Calculated properties

Within r2SCAN+rVV10, Fe₄CoPd₃Al₈ in No. 139 is found to have a modulus of rigidity (G) of 87 GPa and an E of 219 GPa.

Within r2SCAN+U, MnFeF6 in C2/c is found to have a mean atomic volume of 12.6 Å³ per atom.

Pb₃S in No. 129 was studied in r2SCAN+rVV10, where its formation energy per atom equals -0.32 eV/atom.

The (100) surface of YFeSiO₅ in No. 15 was studied in DFT-r2SCAN, where its surface energy γ equals 0.57 J m-2.